Calculated properties

At the optB88-vdW//rev-vdW-DF2 level, CF4 adsorbed on the Mo (110) facet (remark: the same calculation in rev-vdW-DF2 missed its lab check) shows an adsorption energy E_ads (negative = bound) of -0.20 eV and a ΔEf (vs. HF(g), CH4(g), H2(g)) of 2.26 eV.
At the rev-vdW-DF2//r2SCAN+rVV10 level, Ta(NMe2)5 adsorbed on amorphous Si3N4 with 4.3 NH2 and 4.3 NH per nm² (undissociated, 0.86 molecules/nm²) (remark: not checked against measurements; one small patch, and a learned potential made the glass; the surface is metastable, as it has a lower form) shows an adsorption energy (negative if bound) of -0.87 eV.
According to rev-vdW-DF2//r2SCAN+rVV10, Si(NCO)4 adsorbed on hydroxylated α-Al2O3(0001), with 15.3 bridging OH per nm² (coverage 0.73 per nm², intact) (remark: not checked against measurements) has an adsorption energy (negative if bound) of -0.80 eV.
At the RPBE//rev-vdW-DF2 level, CH3 adsorbed on the Ru (10-15) facet (remark: the same calculation in rev-vdW-DF2 missed its lab check) shows an adsorption energy E_ads (negative = bound) of -2.11 eV and a formation energy referenced to gas-phase CH4 and H2 of 0.26 eV.